DFT results

[RPBE] WSi₂ (#139), C11b, uniaxial strain ⊥ (110), transverse lattice vectors fixed (remark: past the first instability in r2SCAN): Cauchy stress at 30% tensile strain = 36.8 GPa
[DFT (PBEsol)] GaAs (#216), under uniaxial tension along [210], all other stress components relaxed: Cauchy stress at 15% tensile strain = 11.3 GPa, Cauchy stress at 17.5% tensile strain = 12.2 GPa, Cauchy stress at 20% tensile strain = 12.6 GPa, Cauchy stress at 21% tensile strain = 12.7 GPa, Cauchy stress at 22.5% tensile strain = 12.6 GPa, Cauchy stress at 23.8% tensile strain = 12.4 GPa
[RPBE] C (#227), relaxed [111] tensile loading at a fixed hydrostatic pressure of 8 GPa, with the pressurized crystal as the stress and strain reference: Cauchy stress at 1% tensile strain = 11.6 GPa, Cauchy stress at 2.5% tensile strain = 27.7 GPa, Cauchy stress at 5% tensile strain = 50.6 GPa, Cauchy stress at 7.5% tensile strain = 68.5 GPa, Cauchy stress at 10% tensile strain = 81.1 GPa, Cauchy stress at 12.5% tensile strain = 86.9 GPa
[RPBE] GaN (P63mc), wurtzite structure, in uniaxial strain normal to (10-10), lateral lattice held: Cauchy stress at 1.2% tensile strain = 3.63 GPa, Cauchy stress at 3% tensile strain = 8.72 GPa, Cauchy stress at 6% tensile strain = 16.3 GPa, Cauchy stress at 9% tensile strain = 22.5 GPa, Cauchy stress at 12% tensile strain = 27.1 GPa, Cauchy stress at 15% tensile strain = 29.0 GPa
[DFT (PBEsol)] Si (Fd-3m), in tension along [210], other stresses relaxed: Cauchy stress at 1% tensile strain = 1.44 GPa, Cauchy stress at 2.5% tensile strain = 3.51 GPa, Cauchy stress at 5% tensile strain = 6.85 GPa, Cauchy stress at 7.5% tensile strain = 9.90 GPa, Cauchy stress at 10% tensile strain = 12.5 GPa, Cauchy stress at 12.5% tensile strain = 14.7 GPa
[DFT (PBEsol)] MoSi₂ (#139), C11b, uniaxial strain ⊥ (110), transverse lattice vectors fixed (remark: past the first instability in r2SCAN): Cauchy stress at 30% tensile strain = 39.1 GPa
[r2SCAN meta-GGA] BaTiO₃ (#99), tetragonal perovskite structure, in tension along [100], other stresses relaxed (remark: in r2SCAN the structure is unstable, or nearly so, even before it's strained): Cauchy stress at 15% tensile strain = 19.2 GPa, Cauchy stress at 17.5% tensile strain = 20.3 GPa, Cauchy stress at 20% tensile strain = 21.0 GPa, Cauchy stress at 22.5% tensile strain = 21.4 GPa, Cauchy stress at 25% tensile strain = 21.5 GPa, Cauchy stress at 27.5% tensile strain = 21.4 GPa
[r2SCAN meta-GGA] AlN (P63mc), ordered alloy with Ga on 1 of 4 Al sites, wurtzite structure, neutral Al3GaN4 cell of symmetry P3m1, Ga fills whole (0001) planes, in tension along [0001], other stresses relaxed: Cauchy stress at 1% tensile strain = 3.61 GPa, Cauchy stress at 2.5% tensile strain = 9.10 GPa, Cauchy stress at 5% tensile strain = 18.2 GPa, Cauchy stress at 7.5% tensile strain = 26.5 GPa, Cauchy stress at 10% tensile strain = 33.5 GPa, Cauchy stress at 12.5% tensile strain = 38.6 GPa
[r2SCAN meta-GGA] TiN (Fm-3m), in tension along [221], other stresses relaxed (remark: past the first instability in r2SCAN): Cauchy stress at 30% tensile strain = 60.0 GPa, Cauchy stress at 32.5% tensile strain = 59.5 GPa, Cauchy stress at 35% tensile strain = 59.3 GPa, Cauchy stress at 37.5% tensile strain = 58.6 GPa
[r2SCAN meta-GGA] TaN (#187), WC structure, uniaxial tensile stress along [21̄1̄0] superimposed on a constant 4 GPa hydrostatic pressure, stress and strain measured from the pressurized state: Cauchy stress at 1% tensile strain = 5.93 GPa, Cauchy stress at 2.5% tensile strain = 14.4 GPa, Cauchy stress at 5% tensile strain = 27.4 GPa, Cauchy stress at 7.5% tensile strain = 38.0 GPa, Cauchy stress at 10% tensile strain = 47.0 GPa, Cauchy stress at 12.5% tensile strain = 54.3 GPa
[r2SCAN meta-GGA] Si3N4 (P63/m), β-Si3N4-type structure, in uniaxial strain normal to (11-20), lateral lattice held: Cauchy stress at 1.2% tensile strain = 5.22 GPa, Cauchy stress at 3% tensile strain = 12.8 GPa, Cauchy stress at 6% tensile strain = 24.7 GPa, Cauchy stress at 9% tensile strain = 35.2 GPa, Cauchy stress at 12% tensile strain = 44.3 GPa, Cauchy stress at 15% tensile strain = 51.6 GPa
[DFT (PBEsol)] CoSi₂ (#225), CaF2-type, tensile loading along [111] at a fixed hydrostatic tensile stress of 2 GPa, remaining stresses relaxed, σ and ε referenced to the hydrostatic state: Cauchy stress at 12.5% tensile strain = 16.3 GPa, Cauchy stress at 15% tensile strain = 20.5 GPa, Cauchy stress at 17.5% tensile strain = 24.1 GPa, Cauchy stress at 20% tensile strain = 27.1 GPa, Cauchy stress at 22.5% tensile strain = 29.5 GPa
[RPBE] BN (#216), under uniaxial tension along [111], all other stress components relaxed: Cauchy stress at 1% tensile strain = 8.90 GPa, Cauchy stress at 2.5% tensile strain = 21.0 GPa, Cauchy stress at 5% tensile strain = 37.8 GPa, Cauchy stress at 7.5% tensile strain = 49.2 GPa, Cauchy stress at 8.8% tensile strain = 51.5 GPa, Cauchy stress at 9.6% tensile strain = 52.1 GPa
[RPBE] InAs (F-43m), in tension along [110], other stresses relaxed: Cauchy stress at 28.2% tensile strain = 7.87 GPa, Cauchy stress at 28.7% tensile strain = 7.84 GPa, Cauchy stress at 29.4% tensile strain = 7.69 GPa, Cauchy stress at 30% tensile strain = 7.57 GPa
[RPBE] CdTe (#216), under uniaxial tension along [111], all other stress components relaxed: Cauchy stress at 13.8% tensile strain = 4.07 GPa, Cauchy stress at 15% tensile strain = 3.78 GPa
[r2SCAN meta-GGA] LiNbO₃ (#161), LiNbO₃-type, uniaxial tension along [101̄1], other stress components relaxed: Cauchy stress at 1% tensile strain = 1.71 GPa, Cauchy stress at 2.5% tensile strain = 4.11 GPa, Cauchy stress at 5% tensile strain = 7.62 GPa, Cauchy stress at 7.5% tensile strain = 9.98 GPa, Cauchy stress at 8.1% tensile strain = 10.2 GPa, Cauchy stress at 8.8% tensile strain = 10.3 GPa